First-principles data

Compound; Symmetry; Case; Functional; Remark; Result
BaCu2As2; I4/mmm; (100) surface, 4.2 Å film; rev-vdW-DF2; -; work function 3.33 eV
ordered Ge0.125Si0.875; P3m1; Sn_Ge, 1 in 4; LAK; doubtful: it includes the strain energy of another functional's geometry; substitution energy 0.89 eV
Hf2CoCuGe2; R3m; -; PET-OMat-S (machine-learned potential); -; bulk modulus 132 GPa
ordered Hf0.5Zr0.5WN2O2; Cm; -; BLYP; doubtful: it includes the strain energy of another functional's geometry; energy of mixing from ZrWN2O2 and HfWN2O2 in the C2/m structure 0.355 meV/atom